Calculated properties

Crystal	Case	Method	Remark	Isotropic ²⁷Al hyperfine coupling a [MHz]	Axial ²⁷Al hyperfine coupling b (A∥ = a + 2b) [MHz]
corundum (aluminium oxide)	H at an interstitial site complexed with the O vacancy, charge 0, spin 1/2, about C1 symmetry, nucleus: Al with 1 H at 1.65 Å and 5 O at 1.85 to 2.00 Å, 3.43 Å from the atom with the most spin	r2SCAN on HSE06 geometries	this charge is never the stable one; the isotropic part lacks core polarization	245	11.5
aluminium nitride	Al on the N site, charge 0, spin 1, about C3v symmetry, nucleus: Al with 3 N at 1.86 to 1.87 Å and 1 Al at 2.32 Å, 2.32 Å from the atom with the most spin, mean of 3 alike	r2SCAN on HSE06 geometries	the isotropic part lacks core polarization	116	13.9
elemental silicon	Pt at a substitutional site complexed with Al at a substitutional site, charge 0, spin 1/2, about C1 symmetry, nucleus: Al with 3 Si at 2.43 to 2.45 Å and 1 Pt at 2.44 Å, part of the defect, 3.86 Å from the atom with the most spin	PBEsol on HSE06 geometries	the isotropic part lacks core polarization	-6.54	-0.90